Calculated properties

rev-vdW-DF2 gives the W_4 cluster on a 1T-PtSe2 monolayer (unreacted on the surface) (remark: the same calculation in r2SCAN+rVV10 missed its lab check; rests on an intact structure that is metastable against reacting with the surface; the flat form isn't level) an energy of the heaped or upright form less the flat-lying form of -0.73 eV.

PBE0-D3(BJ)//ωB97X-D3(BJ) gives gaseous Pd(O2CH)⁻ (singlet, rearranged, anion of: (formato)palladium) a triplet energy relative to the singlet (without ZPE) of 0.43 eV.

optB88-vdW//rev-vdW-DF2 predicts that the dissociation of adsorbed Mo(NH2)Cl4 into adsorbed Mo(NH2)Cl3 and Cl on Mo/N-terminated β-Mo2N(001) (remark: the same calculation in rev-vdW-DF2 missed its lab check) has an activation barrier relative to the adsorbed reactant of 0.24 eV.

harmonic transition-state theory on rev-vdW-DF2 predicts that the reaction RuO(PhEt)* → RuO* + PhEt* on Ru(10-11) (PhEt: ethylbenzene) (remark: this method missed its lab check on barriers) has a log10 of the forward rate coefficient in s⁻¹ at 200 °C of 9.8, a log10 of the forward rate coefficient in s⁻¹ at 300 °C of 10.3, a log10 of the forward rate coefficient in s⁻¹ at 400 °C of 10.7 and a log10 of the site-normalized backward rate constant in s⁻¹ at unit coverages, 300 °C of 8.0.

r²SCAN + Landauer transport gives the Σ59 (3 3 10)[1-10] symmetric tilt grain boundary in bcc Ta (remark: this method missed its lab check; may include another fault beside the boundary; may depend on the cell's size) a RA product of 1.00 fΩ m², a ⟨R⟩, average electron reflection probability of 63.8 % and an area-normalised Landauer conductance, G/A of 0.6347 ×10¹⁵ S/m².

ωB97X-D3(BJ) gives the reactant complex of the gas-phase reaction HfCp2Cl2 + Si(NH2)3 → HfCp2Cl + SiCl(NH2)3 (doublet; second reactant: a molecular model of a K centre, which is a threefold Si with an unpaired electron; surface modeled: silicon nitride) an entropy relative to the separated reactants at 298 K and 1 bar of -188.5 J/(mol K), a hafnium–silicon interatomic distance for the additional bond joining the reactants of 2.96 Å, a Mayer bond index of the additional Hf–Si bond joining the two reactants of 0.46, a Hirshfeld charge of the first reactant fragment of -0.09 e and a net spin population on the first reactant fragment of 0.44.

r²SCAN+rVV10 predicts that interstitial O at the coincidence interface of C54 TiSi2(001) with two sheets of graphene (most stable site, one solute atom per 0.59 nm², matched at 1:4 surface cells, rotated by 0.1°, graphene strained by -2.8% and -3.4%, with a the shortest axis and c the longest) (remark: an idealized interface, with no sites tried inside the graphene) has a solute-to-nearest-Si distance for the O solute of 1.75 Å, a solute-to-nearest-Ti distance for the O solute of 2.07 Å, a Bader charge of solute O of -1.65 e and a Voronoi volume of the O solute of 12.3 Å3.

r²SCAN+rVV10 gives a homoepitaxial Ir adatom at a close-packed step on Ir(100) a relative energy of the lower-edge step site (terrace = 0) of -0.426 eV.

r2SCAN gives (Ca, V)-codoped w-AlN with Ca on 8.33% and V on 4.17% of cation sites (zero external stress, random alloy modelled by one Al42Ca4V2N48 SQS) a static dielectric constant perpendicular to c at fixed strain of 8.85 and a clamped static relative permittivity along the c axis of 10.61.

TASK predicts that a near-interfacial N-DB (backed by 2 Si, H added) in the Si2N2O/Si(001) stack (d_int = 0.4 Å (in a-Si2N2O, from interface #1)) (remark: one site in one model; one charge is only metastable; a lower structure may be missing; its depth differs with its charge; the same calculation in HSE06 missed its lab check) has an Et − Ev (+2/+1), Si of -0.28 eV and an Et − Ev (+2/0), Si of -0.53 eV.

r2SCAN gives a substitutional boron impurity neighboring the cobalt interstitial in elemental silicon (most favourable atomic arrangement for each defect charge) a minimum principal component of the elastic dipole tensor for q = 0 (positive = expansive) of -10.9 eV, an intermediate principal elastic dipole component, charge 0 (sign convention: positive = expansive) of -7.6 eV and a largest principal value of the elastic dipole tensor in charge state 0 (positive for lattice expansion) of -7.6 eV.

PBEsol (partly with r²SCAN force constants) + Boltzmann transport (3- and 4-phonon and isotope scattering) gives diamond (carbon) (RTA solution of the Boltzmann transport equation at 300 K) a frequency below which phonons carry 10% of the heat of 3.0 THz, a frequency below which phonons carry 50% of the heat of 13 THz and a frequency below which phonons carry 90% of the heat of 23 THz.

r²SCAN+rVV10//rev-vdW-DF2 gives Ta(N(CH3)2)3 adsorbed on a (110)-oriented, aluminum-terminated Al3Ta substrate (remark: the same calculation in rev-vdW-DF2 missed its lab check) a formation energy taking Ta(s), CH4(g), NH3(g) and H2(g) as the reference states of 4.02 eV.

r²SCAN + a Boltzmann size-effect model predicts that Au3Cd in Pm-3m, cubic (orientation-averaged, single crystal, diffuse surface scattering (p = 0)) (remark: not checked against measurements; its bulk resistivity comes from a calculation that missed its lab check) has a resistivity of a 5 nm wide square wire at 295 K of 23.5 μΩ cm, a resistivity of a 10 nm wide square wire at 295 K of 14.8 μΩ cm, a resistivity of a 20 nm wide square wire at 295 K of 10.4 μΩ cm and a resistivity of a 50 nm wide square wire at 295 K of 7.75 μΩ cm.

r2SCAN gives one impact of a neutral 25 eV Cl atom on bare monoclinic HfO2(-111) (incident along the normal, aimed at a point 0.1 Å from the highest Hf atom, on a line that passes 1.69 Å from O at the top and 0.10 Å from Hf 0.9 Å below the top, slab at 0 K, at the moment of the greatest force on the projectile) (remark: not checked against measurements; one trajectory, not a mean) a potential energy change ΔE_pot from the resting slab and far-off projectile of 20.63 eV.

LC-ωPBE-D3(BJ)/SMD//B3LYP-D4 gives the titanium silicate model compound Si(OH)3-OTi(OH)3 undergoing Si–O cleavage by HF in aqueous medium (with 3 extra explicit water molecules and 1 M etchant, via an associative route) (remark: this method missed its lab check; the change with temperature is unreliable; the metal has fewer neighbors than in many solids, so may react far more easily than its film; the metal may hold too few waters; forms with a further bridge, which can be much lower, were left out) a log10 k (Eyring, per bond, k in s⁻¹, 80 °C, 1 M etchant) of 3.6.

scalar-relativistic r²SCAN gives an isolated pair of neutral Al and Sb atoms (lowest electronic state found, classical scattering by the repulsive part of the potential, Sb striking Al at rest, by laboratory energy) (remark: not checked against measurements) a stopping cross section due to elastic nuclear collisions at 551 eV of 633 eV Å², a stopping cross section due to elastic nuclear collisions at 1654 eV of 1140 eV Å² and a stopping cross section due to elastic nuclear collisions at 5513 eV of 1960 eV Å².

ωB97X-D3(BJ) predicts that the gas-phase reaction ScBr3 + CH3OH → Sc(CH3O)Br2 + HBr has a ΔrS(298 K, 1 bar) of 3.4 J/(mol K) and a ΔZPE of reaction of -11.7 kJ mol⁻¹.

optB88-vdW//rev-vdW-DF2 gives CH3CCH2 on Si-terminated NiSi2(111) (remark: the same calculation in rev-vdW-DF2 missed its lab check) an E_f (vs. CH4(g), H2(g)) of 2.29 eV.

PBEsol predicts that the band of the skeletal bend at CH bonded to two C and Ru (mixed with the antisymmetric Ru-C stretch of CH bonded to two C and Ru; the lower in wavenumber of 2 such; 2 modes per cell) at the reacting site after the step O-H* + RuCp2 → O-Ru(C5H5)* + CpH on hydroxylated α-cristobalite SiO2(101) (single silanols, 4.9 OH/nm²) (1.6 nm² per periodic cell) (remark: not checked against measurements; the product may have lower forms) has an out-of-plane IR intensity per cell of 3.6 km/mol.

ωB97M-V/C-PCM//B3LYP-D4 predicts that the aqueous cleavage of the Ge-Si bond of GeH(SiH3)(OH)-SiH3 (a cluster model of SiGe) by HF (3 further explicit waters, etchant at 1 mol/L, associative path) (remark: this method missed its lab check; the change with temperature is unreliable; ωB97M-V's barriers for Ge and SiGe are far above those from measured etch rates) has a log10 k (Eyring, per bond, k in s⁻¹, 80 °C, 1 M etchant) of -12.8.

r²SCAN ΔSCF on r²SCAN+rVV10 geometries predicts that an F atom (bonded to Si of the surface) of reacted F2 (split into F (on N) and F (on Si)) on β-Si3N4(0001) with 6.0 F and 6.0 NH per nm² (surface coverage 0.67 nm⁻²) (remark: its lab check passed, but had no case like this; other products may be lower) has a BE(F 1s) relative to E_vac of the surface prior to adsorption (single-line experimental calibration) of 691.42 eV.

scalar-relativistic LDA gives a single gas-phase pair of neutral Cr and Tc atoms (zero of energy at infinitely separated atoms, lowest electronic state obtained) (remark: not checked against measurements) an interaction energy ΔE_int at 0.25 Å of 10513.9 eV, an interaction energy ΔE_int at 0.3 Å of 6906.6 eV, an interaction energy ΔE_int at 0.35 Å of 4606.0 eV, an interaction energy ΔE_int at 0.4 Å of 3207.2 eV, an interaction energy ΔE_int at 0.45 Å of 2299.4 eV and an interaction energy ΔE_int at 0.5 Å of 1682.8 eV.

r2SCAN predicts that 4H-SiC:Ga (P63mc, [Ga] = 1.3×10²¹ cm⁻³, 2.78% of Si sites) (periodic array of neutral dopants, site beside 4 C (hexagonal), at the undoped r2SCAN lattice, site symmetry 3m) (remark: not checked against measurements; another form is close in energy, and other methods may prefer it) has a c-axis strain εc for an unconstrained cell of 0.282 %, a stress-free strain perpendicular to c of 0.143 %, a ratio of linear lattice strain to dopant concentration, ε/N of 1.41 Å3 and a calculated strain-induced band-gap shift (dopant lattice strain only) of -0.007 eV.